First-principles data

Within DFT (PBEsol), InSn5 (Cmmm, #65) (remark: doubtful: it relaxed to a cell whose proportions differ from the given one's by over 8%) is found to have a DOS near EF (about ±0.2 eV) of 0.485 states/eV per atom.
The (100) surface plane of BaSrSi (Pnma, #62) (8.4 Å slab) was studied in hybrid DFT (HSE06), where its valence band maximum below the vacuum level equals 2.06 eV.
The (100) surface of SrLaGe4 (I-4m2) (9.0 Å film) was studied in PET-OMAD-S (machine-learned potential), where its surface energy γ equals 0.62 J/m2.
The (010) surface plane of Hf3Rh2CuGaAl2 (Amm2, #38) (12.4 Å slab) was studied in hybrid DFT (HSE06), where its calculated VBM–CBM gap equals 0.00 eV.